Simulation summary

With DFT (PBEsol), we obtain for the calcium titanium sulfide CaTi2S4 (P2/m) a shortest distance from Ti to another atom of 2.406 Å. With DFT-LDA, we obtain for HfTiO4 (Pc) a shortest distance from Ti to another atom of 1.828 Å. Calculations on baddeleyite-type TiO2 with DFT (PBE) yield a shortest distance from Ti to another atom of 1.870 Å. Calculations on ordered Zr0.5Ti0.5N (C2/m) with r2SCAN meta-GGA yield a shortest distance from Ti to another atom of 2.128 Å.